PET-MAD-S 1.6 (machine-learned potential) gives trigonal Nb6CN2 (P312, trigonal) an elastic tensor component C44 of 92.45 GPa. DFT-PBEsol predicts that rutile TiO2 (P42/mnm) (+0.5% biaxial strain in the (001) plane) has an E(ε) − E(0) of 0.554 meV per atom and an avg. in-plane stress (+ = tension) of 1.812 GPa.